Calculated properties

formula & space group & system & functional & mean atomic volume [A^3/atom] \\
\hline
monoclinic VMo$_2$WO$_8$ & P2/m, No. 10 & - & GGA-PBEsol & 10.5 \\
hexagonal AlPdGd & - & - & GGA-PBEsol & 19.7 \\
monoclinic Ru$_3$Mo$_2$W$_3$ & Pm, No. 6 & under 5 GPa & MACE-MPA-0 (machine-learned potential) & 14.9 \\
hexagonal Cd$_{15}$Pt & P$\bar{6}$m2, No. 187 & - & r2SCAN+SOC & 20.4 \\
hexagonal Sc$_3$As$_2$Se & P6$_3$/mmc, No. 194 & ε_[0001] = -1.5%, uniaxial & r²SCAN & 20.5 \\
monoclinic SnGe & C2/m, No. 12 & biaxial ε$_∥$ = -0.8%, (001) plane & r²SCAN & 28.4 \\
tetragonal Pd$_{12}$WMg$_3$ & P4/mmm, No. 123 & - & r²SCAN & 15.1 \\
TiRuNi3Al3 & Amm2 & -1.6% uniaxial strain along [100] & GGA-PBEsol & 12.4 \\